Calculated properties

RbNaTiO3 (C2/c)
functional: r2SCAN meta-GGA
ΔH_f: -2.67 eV per atom

ScNbB3 (Cmcm)
functional: r2SCAN meta-GGA
G: 211 GPa
elastic modulus (E): 485 GPa

Ga4GeSb2Te (I-42m), (102) surface
functional: r²SCAN+rVV10
surface energy σ: 0.72 J/m²

KCuHfS3 (Cmcm)
functional: r2SCAN meta-GGA
V/N: 21.3 Å³ per atom